First-principles data

Formula & Space group & System & Functional & Remark & Result \\
\hline
a single Pt adatom at a close-packed step of Pt(100) & - & - & transition-state theory on PBEsol with r²SCAN+rVV10's prefactor & the same calculation in r2SCAN+rVV10 missed its lab check on barriers & rate per path of hopping along the step's foot (25 °C) 0.47 s⁻¹; rate per path of hopping along the step's foot (100 °C) 180 s⁻¹; rate per path of hopping along the step's foot (250 °C) 150000 s⁻¹; rate per path of hopping along the step's foot (400 °C) 6.5e+06 s⁻¹ \\
Ti(cyclo[CCHCHCHCH])Cl3 adsorbed on Si/Ti-terminated C54-TiSi2(131) (axes a < b < c) & - & - & rev-vdW-DF2 & this method missed its lab check; an adsorbate's ring lies on the surface, and has nearly left its metal; close to its periodic image, so may depend on the cell's size; some starts fell apart, so it may be short-lived & formation energy (against Ti(s), CH4(g), HCl(g) and H2(g)) -1.50 eV \\
clean AlN(10$\bar{1}$0) surface & - & ordered monolayer of the carboxylic acid C8H8O2 (R-COOH → RCOO* + H*, R = benzyl, H* on a surface anion) & optB88-vdW on rev-vdW-DF2 geometries & this kind of calculation missed its lab check & packing density with the lowest energy per molecule (out of 2.59, 3.24 and 4.32) 3.24 molecules/nm² \\
F in-diffusion at Si/Ti-terminated Ti$_5$Si$_3$(0001) & - & 2.1 × 10¹⁴ F atoms/cm², migration from the most favorable site no deeper than 2.15 Å to the most favorable one 2.15–4.3 Å deep & r²SCAN+rVV10 + harmonic transition-state theory on rescaled rev-vdW-DF2 geometries and vibrations & not checked against measurements; the slab may have a lower magnetic state; not fully relaxed & log10 of the rate constant in s⁻¹ (200 °C) -6.5; log10 of the rate constant in s⁻¹ (300 °C) -3.2; log10 of the rate constant in s⁻¹ (400 °C) -0.8 \\
the gas-phase protolysis RhF6 + CH3CH2OH → Rh(CH3CH2O)F5 + HF & - & - & r²SCAN-D4//ωB97X-D3(BJ) & the same calculation in ωB97M-V missed its lab check on activation energies; spin-contaminated & transition-state enthalpy at 298 K (relative to the separated reactants, doublet path, step 2 of 2) 98.4 kJ/mol \\
reaction of ZrI$_4$(g) with 3 SiH$_3$CH$_3$(g) to give ZrSi$_2$(s), SiI$_4$(g), 3 H$_2$(g) and 3 CH$_4$(g) & - & - & optB88-vdW//rev-vdW-DF2 & this method missed its lab check, putting depositions too far uphill & electronic reaction energy -0.25 eV; reaction free energy with each gas at 1 bar (200 °C) -1.43 eV; reaction free energy with each gas at 1 bar (300 °C) -1.67 eV; reaction free energy with each gas at 1 bar (400 °C) -1.93 eV \\
gas-phase dissociative electron attachment e⁻ + La(NMe2)2(OH) → La(NMe2)2 + OH⁻ & - & - & CCSD(T)//ωB97X-D3(BJ) & not checked against measurements & thermochemical threshold energy at 0 K 3.37 eV \\
zinc blende indium(III) phosphide & - & Si substituting for In, charge +1, Td symmetry, local vibrational mode: the 2nd highest of 2 found about its light atoms, 3-fold degenerate, in a phonon gap & DFT (r2SCAN) & its lab check passed, but had no case like this; further local modes may be missing & harmonic wavenumber 209 cm-1; harmonic wavenumber (64-site cell, one k-point) 209 cm-1; harmonic wavenumber (³⁰Si in place of ²⁸Si at the defect's Si) 207 cm-1 \\
ruthenium metal (Ru) & No. 194 & (0001) cleavage through a layer of substitutional Rh on Ru sites, 3.95 Rh atoms/nm² (1 per 4 primitive surface cells), charge-neutral supercell, cleaved between atomic layers 2.13 Å apart & PBEsol on rescaled r²SCAN geometries & not checked against measurements & change in the rigid work of separation per Rh atom (from the pure crystal's) -0.41 eV; peak traction (in rigid separation, estimated at r2SCAN's peak opening) 40.8 GPa; relative change in the peak traction (from the pure crystal's, estimated at r2SCAN's peak opening) -3.0 % \\
W2N & I41/amd & free-standing 0.78 nm diameter [110] nanowire, 24 atoms per repeat, as W16N8, 300 K, current along the wire & PBEsol + non-self-consistent spin-orbit coupling on rescaled r²SCAN geometries & not checked against measurements; partly reconstructed from the ideal cut; functionals differ widely on its moments; its moments gain little, and may vanish with more k-points; run without spin, though it may be magnetic & ballistic conductance 1.82 G₀; ballistic conductance per cross-sectional area 0.298 ×10¹⁵ S/m²; ratio to the bulk's ballistic conductance per area 0.338; ratio to the bulk's conductivity (at the same constant relaxation time) 0.110 \\
Ag on Ni's site in amorphous Ni50Ta50 & - & mean over sites & PBEsol on r²SCAN geometries & not checked against measurements; a learned potential made the glass; only 2 sites gave a value; sites were chosen for an easy hop of the host's atom & binding energy to a neighbouring Ni vacancy (positive if they attract) 0.22 eV; barrier to hop into a neighbouring Ni vacancy 1.45 eV \\
CdI2-type hafnium disulphide & - & Te substituting for S, chemical potentials referenced to the elemental phases & rev-vdW-DF2 with HSE06 band edges & not checked against measurements & formation energy with Fermi level in mid gap 1.33 eV; most stable charge with Fermi level in mid gap 0.00 e \\
monoclinic hafnia & No. 14 & Ta–C complex (Ta$_\text{Hf}$–C$_\text{O}$), charge 0, spin 1/2, on the O site with 4 Hf at a mean 2.20 Å, about C1 symmetry, nucleus: O with 3 Hf at 2.04 to 2.15 Å, 2.9 Å from the atom with the most spin & r²SCAN on HSE06 geometries & this charge is never the stable one & quadrupole coupling eQVzz/h of ¹⁷O -0.56 MHz; net spin on the atom (in its Voronoi cell) 0.029 electrons \\
bare θ-TaN(0001), ending in Ta & - & surface Ta atom (bonded to 3 N, and to N of the adsorbate; 0.1 Å above the adsorbate-free surface's top heavy atom) beside reacted SiMe2(NMe2)2 (split into C4H12NSi (on Ta) and C2H6N (on Ta)), θ = 1.12 nm⁻² & RPBE ΔSCF on r²SCAN+rVV10 geometries & its lab check passed, but had no case like this; the surface is metastable, as it has a lower form; its calibration, in a metal, may not carry over; other products may be lower & core-level Ta 4f7/2 binding energy (from the Fermi level, calibrated to one measured line) 22.68 eV \\
bilayer of GaSe-type GaInTe2 (Te-Ga-In-Te from the bottom) in AbbA CbbC stacking & - & sites labeled bottom to top, uppercase for anions and lowercase for cations & rev-vdW-DF2 & not checked against measurements & valence band maximum relative to the vacuum above -5.229 eV; conduction band minimum relative to the vacuum above -4.497 eV \\
Hf at one Si site 0.6 Å deep in the Si-terminated hexagonal MoSi$_2$(10$\bar{1}$1) slab & - & - & BEEF-vdW on rescaled rev-vdW-DF2 geometries & the same calculation in rev-vdW-DF2 missed its lab check on pure metals & substitution energy (Hf taken from solid Hf, Si returned to solid Si) -0.20 eV; segregation energy (from the like site 4.5 Å deep, negative if this site is favored) -1.66 eV \\
zinc blende gallium(III) arsenide & No. 216 & H–N complex (H$_\text{i}$–N$_\text{As}$), charge 0, spin 1/2, about C3v symmetry, nucleus: N with 1 H at 1.04 Å and 3 Ga at 2.05 Å, part of the defect, 3.23 Å from the atom with the most spin & hybrid DFT (HSE06) & - & principal ¹⁴N hyperfine value (smallest in size) 45.2 MHz; principal ¹⁴N hyperfine value (middle in size) 45.2 MHz; principal ¹⁴N hyperfine value (largest in size) 56.1 MHz; core-polarization part of the isotropic ¹⁴N hyperfine coupling -2.75 MHz \\
a free-standing (-111) film of 6 cation layers cut from monoclinic (P21/c) ZrO2 & - & bare, doped with 1 Nb for Zr and 1 N for O per 44 Å² cell, dopants in the middle layers & r²SCAN+rVV10 & not checked against measurements & mean change on doping in the bond vectors of cation layer 1 (counted from the surface, mean of both faces) 0.01 Å; mean change on doping in the bond vectors of cation layer 2 (counted from the surface, mean of both faces) 0.02 Å; mean change on doping in the bond vectors of cation layer 3 (counted from the surface, mean of both faces) 0.06 Å \\
a-SiO$_2$ with 4.1 F atoms/nm² & - & etch step (*O)SiF3 + H2O(g) → *OH + SiF3(OH)(g) (H2O breaking the last Si-O back bond; once the site has reacted with 2 HF), Si site with initial Si-F bond lengths of 1.56, 1.57 and 1.57 Å and Si-O of 1.60 Å, cleavage of the 1.60 Å bond, 1.45 nm² surface cell & HSE06-D3(BJ)//r²SCAN+rVV10 with a ωB97M-V cluster correction & r2SCAN+rVV10 missed its lab check on barriers; one patch of a glass that a learned potential made; one site of one small amorphous model; the surface is metastable, as it has a lower form & activation barrier (from the adsorbed state) 1.28 eV; transition-state energy (relative to the separated reactants) 0.73 eV; reverse barrier (from the adsorbed products) 1.00 eV \\
the gas-phase addition RuOF4 + H2S → Ru(OH)(SH)F4 & - & - & r²SCAN-D4//ωB97X-D3(BJ) & not checked against measurements; spin-contaminated; a far lower saddle may exist & activation enthalpy at 298 K (from separated reactants, singlet path) 77.0 kJ/mol \\
planar-constrained hexagonal h-GaN with 16.7% of the cations replaced by Mg and 16.7% by Sn & - & fully relaxed Ga$_{32}$Mg$_8$Sn$_8$N$_{48}$ supercell, one special quasi-random structure & r²SCAN+rVV10 & - & effective coordination number of Ga 3.7; mean bond length of Ga 1.966 Å; effective coordination number of Mg 4.2; mean bond length of Mg 2.098 Å; effective coordination number of Sn 4.5; mean bond length of Sn 2.091 Å \\
five-coordinate site of FeF$_3$(01$\bar{1}$2) & - & reaction Fe* + 3 F* + HCl(g) → Fe vacancy + FeF2Cl(g) + HF(g) at a top Fe atom (originally bonded to 5 F), 1.33 nm² surface cell & RPBE//r²SCAN+rVV10 & r2SCAN+rVV10 missed its lab check on which materials etch & overall reaction energy per atom removed 2.24 eV \\
Al(CH$_3$)$_2$_ad on the Al$_3$Sc(111) facet terminated by both Al and Sc and already bearing Br adatoms at an areal density of 8.6 nm⁻² & - & surface cell area 1.16 nm² & rev-vdW-DF2 & this method missed its lab check on clean surfaces; the layer rearranges into a higher form than its reference, and a lower one may exist; an adsorbed state may be short-lived & formation energy (against Al(s), CH4(g) and H2(g)) 0.64 eV \\
carbon on nitrogen's site in a stack of monoclinic HfO$_2$(010) sandwiched between TiN(001) electrodes with 7.5 more oxygen atoms per nm² & - & electrode termination layer at interface 1, number of Ti neighbours = 5, sheet density 9.4×10¹³/cm² & hybrid DFT (HSE06) & one site in one model; not checked against measurements & formation energy at the electrode's Fermi level (against graphite and N2 molecules) 2.28 eV \\
wurtzite ZnO with Cd on 25% of the cation sites & - & (0001) film at +3% biaxial strain, one quasi-random Zn36Cd12O48 cell, uniform polarization reversal through the layered hexagonal structure & r²SCAN+rVV10 & not checked against measurements & switching barrier 97.9 meV per formula unit; energy of the reversed state relative to the start, with the dopants left in place 0.7 meV per formula unit; spontaneous polarization (half the charge switched along c) 64.3 μC/cm² \\
Si dangling bond with two Si and one O back bonds near the Si(001)/HfSiO$_4$ interface & - & 0.7 Å into the Si from interface 1, the upper (001) face of Si against HfSiO4, total charge 0, reaction: Si-H + HCl → Si-Cl + H2 & hybrid DFT (HSE06) & one path at one site in one model; not checked against measurements & forward barrier 0.72 eV \\
amorphous Ga-Zn oxide (Ga:Zn = 1:5) & - & O atom (neighbours Zn at 1.94 Å (which has 4 O), Zn at 1.97 Å (5 O), Zn at 1.99 Å (4 O), Zn at 2.06 Å (4 O)), defect-free, quenched sample 6, 1 eV broadening, energy scale calibrated to ZnO's measured peak & LAK with a full core hole on r²SCAN geometries & not checked against measurements; a learned potential made the glass & peak cross-section of the O K-edge absorption (1st of 4 peaks) 1.12 Mb; peak cross-section of the O K-edge absorption (2nd of 4 peaks) 0.78 Mb; peak cross-section of the O K-edge absorption (3rd of 4 peaks) 0.48 Mb; peak cross-section of the O K-edge absorption (4th of 4 peaks) 0.38 Mb \\
R3m phase of InGaZnO$_4$ with titanium impurities occupying 4% of the indium lattice sites (4.9×10²⁰ per cm³) & - & crystalline, separate Ga and Zn layers, periodic dopants (q = 0), undoped r2SCAN cell, w/o SOC & TASK on r²SCAN geometries & not checked against measurements; the band is ill-defined, so it's taken as rigid; dopant states pin the Fermi level, so the carrier count is an estimate & Fermi level above the conduction band edge 0.646 eV \\
rutile titania & - & Ni substituting for Ti, charge +1, spin 1/2, about C1 symmetry, nucleus: Ti with 6 O at 1.82 to 2.24 Å, 2.24 Å from the atom with the most spin & DD-PBE0 on HSE06 geometries & not checked against measurements; this charge is never the stable one; the ground state is unsure & quadrupole coupling eQVzz/h of ⁴⁷Ti 21.4 MHz \\
amorphous gallium zinc oxide with an atomic Ga:Zn ratio of 2:1 & - & Ga atom (bonded to 4 O at 1.80 to 1.99 Å), defect-free, melt-quenched sample 8 & r²SCAN with semicore states & such values missed their lab check; a learned potential made the glass & quadrupole coupling C_Q of ⁷¹Ga 25.6 MHz \\
reaction Co(tmeda)Cl$_2$* + SiH$_3$* → Co(tmeda)Cl* + SiH$_3$Cl* on Si-terminated CoSi$_2$(111) & - & tmeda: tetramethylethylenediamine & r²SCAN+rVV10//rev-vdW-DF2 & this method puts whole depositions too far uphill & reaction energy (each species adsorbed separately) 0.92 eV \\
tungsten disilicide (WSi$_2$) & No. 139 & Ge diffusion by exchange with a vacancy, substitutional on the Si site, paired with V_Si & DFT (r2SCAN) & - & Bader charge of Ge (at the transition state) -0.20 e; magnetic moment of Ge (at the transition state) 0 μB; relaxation volume (at the transition state) 2.0 Å³; shortest Ge-Si distance (at the transition state) 2.60 Å; shortest Ge-W distance (at the transition state) 2.62 Å \\